Q: What does hybrid DFT (HSE06) give for Se at a substitutional site next to Bi at a substitutional site (Se_Si–Bi_Si) in diamond cubic Si in Fd-3m, No. 227 (charge 0, spin 1/2, about C3v symmetry, nucleus: Si with 4 Si at 2.36 Å, 3.66 Å from the atom with the most spin, mean of 6 alike) (remark: probably depends on the cell's size; the isotropic part lacks core polarization)?
A: The isotropic part of the ²⁹Si hyperfine tensor is -14.8 MHz and the b(²⁹Si) (A∥ = a + 2b) is -0.69 MHz.

Q: What does r2SCAN on HSE06 geometries give for a Cl-on-C substitution next to an As-on-Si substitution (Cl_C–As_Si) in 4H-SiC in P63mc, No. 186 (4H polytype, charge +1, spin 1/2, on the hexagonal site of C and the hexagonal site of Si, about Cs symmetry, nucleus: Si with 4 C at 1.88 to 1.90 Å, 2.65 Å from the atom with the most spin, mean of 2 alike) (remark: the isotropic part lacks core polarization)?
A: The isotropic part of the ²⁹Si hyperfine tensor is -23.3 MHz and the b(²⁹Si) (A∥ = a + 2b) is -1.06 MHz.

Q: What does DD-PBE0 on HSE06 geometries give for a Ti-on-Si substitution next to Si on the N site (Ti_Si–Si_N) in β-Si3N4 (charge 0, spin 1/2, on the N site with 3 Si at a mean 1.73 Å, about Cs symmetry, nucleus: Si with 4 N at 1.71 to 1.75 Å, 3.62 Å from the atom with the most spin, mean of 2 alike) (remark: the isotropic part lacks core polarization)?
A: The isotropic part of the ²⁹Si hyperfine tensor is -4.93 MHz and the b(²⁹Si) (A∥ = a + 2b) is -0.50 MHz.

Task: estimate the PBEsol on HSE06 geometries result for the Cr interstitial (Cr_i) in zinc-blende SiGe (an ordered alloy, charge +1, spin 5/2, about Td symmetry, nucleus: Si with 4 Ge at 2.40 Å, 4.62 Å from the atom with the most spin, mean of 12 alike) (remark: the isotropic part lacks core polarization).
Answer: isotropic part of the ²⁹Si hyperfine tensor -3.61 MHz and b(²⁹Si) (A∥ = a + 2b) -0.17 MHz

Q: What does hybrid DFT (HSE06) give for a Ga vacancy next to a Si-on-Ga substitution (V_Ga–Si_Ga) in ZB GaAs (charge -1, spin 1/2, about C1 symmetry, nucleus: Si with 4 As at 2.35 to 2.41 Å, part of the defect, 4.67 Å from the atom with the most spin) (remark: the isotropic part lacks core polarization)?
A: The isotropic part of the ²⁹Si hyperfine tensor is 2.84 MHz and the b(²⁹Si) (A∥ = a + 2b) is 0.16 MHz.

Task: estimate the r2SCAN on HSE06 geometries result for a Cr-on-Si substitution (Cr_Si) in sinoite (Si2N2O) (charge +1, spin 1/2, about C1 symmetry, nucleus: Si with 1 O at 1.61 Å and 3 N at 1.71 to 1.76 Å, 2.97 Å from the atom with the most spin) (remark: the isotropic part lacks core polarization).
Answer: isotropic part of the ²⁹Si hyperfine tensor -15.9 MHz and b(²⁹Si) (A∥ = a + 2b) -1.42 MHz

Task: estimate the PBEsol on HSE06 geometries result for the Li interstitial next to a B-on-Si substitution (Li_i–B_Si) in α-quartz SiO2 in P3221, No. 154 (charge +1, spin 1/2, about C1 symmetry, nucleus: Si with 4 O at 1.59 to 1.67 Å, 1.67 Å from the atom with the most spin) (remark: the isotropic part lacks core polarization).
Answer: isotropic part of the ²⁹Si hyperfine tensor 32.3 MHz and b(²⁹Si) (A∥ = a + 2b) -0.64 MHz

Q: What does DD-PBE0 on HSE06 geometries give for a Zn-on-Hf substitution (Zn_Hf) in zircon-type HfSiO4 (charge -1, spin 1/2, about Cs symmetry, nucleus: Si with 4 O at 1.57 to 1.67 Å, 1.67 Å from the atom with the most spin) (remark: this charge is never the stable one; the isotropic part lacks core polarization)?
A: The isotropic part of the ²⁹Si hyperfine tensor is 28.5 MHz and the b(²⁹Si) (A∥ = a + 2b) is -0.81 MHz.